DFT results

Calculations on Au2TeS [Cmc21] with MACE-MPA-0 (machine-learned potential) yield a compression modulus of 26 GPa. Calculations on CsKLiSb [P2₁/m] (lattice fixed to that of CsRbLiSb) with PET-MAD-S 1.6+D3(BJ) (machine-learned potential) yield a compression modulus of 11 GPa. Calculations on ScTa₅ [Cmmm] (external pressure of 1 GPa) with PBEsol yield a compression modulus of 167 GPa. Calculations on InPd₄BiSb₂ [Cm] (Cm ordered phase) with PET-OMat-S (machine-learned potential) yield a compression modulus of 92 GPa. With PET-OMat-S (machine-learned potential), we obtain for Mn₁₃Co₂ [C2/m] a compression modulus of 101 GPa. Calculations on WMo [Fd3̄m] with PBEsol yield a compression modulus of 302 GPa. Calculations on AgCdInSe₃ [Cc] with SevenNet-l3i5+D3(BJ) (machine-learned potential) yield a compression modulus of 49 GPa. With EAM (force field), we obtain for PtPd₃ [Cmmm] a compression modulus of 240 GPa. With PBEsol, we obtain for LiRu3C [Pm-3m] (on the lattice of LiFe3C) a compression modulus of 496 GPa. Calculations on Cs₂MnBr₄ [I4/mmm] with MACE-MPA-0 (machine-learned potential) (remark: not the ground state) yield a compression modulus of 7 GPa. Calculations on TiV4Mo [F-43m] with PET-OMat-S (machine-learned potential) yield a compression modulus of 172 GPa. Calculations on BaPt [P6₃/mmc] with HSE06 yield a compression modulus of 52 GPa. Calculations on YAlB2O6 [R-3] with r2SCAN yield a compression modulus of 183 GPa. With MACE-MPA-0 (machine-learned potential), we obtain for Mn₃Pt₄Ni [Cmmm] a compression modulus of 191 GPa. With PBEsol, we obtain for RbZnInCl₆ [P312] a compression modulus of 20 GPa. Calculations on rhombohedral NiLa2MnO6 [R-3] with MACE-MPA-0 (machine-learned potential) yield a compression modulus of 149 GPa.